Calculated properties

Compound	Symmetry	Method	Result
Ce2LaTl3Se6	C2/m	HSE06	calculated band-gap energy 2.10 eV
Zr3BSe2	Fddd	r²SCAN	E_f -1.30 eV atom⁻¹